DFT results

rhombohedral BaPtAl2 [R3m] by rev-vdW-DF2 → electronic density of states near the Fermi level (within about 0.4 eV) 0.657 states/eV per atom